formula, space group, functional, remark, electronic density of states near the Fermi level (within about 0.2 eV) [states/eV per atom], largest local magnetic moment (spin contribution) [μB]
CrRhTlO6, #149, PBEsol+U, doubtful, 0.438, 2.033